Simulation summary

Formula & Case & Functional & Remark & Substitutional energy [eV] \\
\hline
brownmillerite dicalcium aluminate & Zn-on-Al substitution (6-fold site), 1 in 8 & MS-B86bl & doubtful: it includes the strain energy of another functional's geometry & 5.83 \\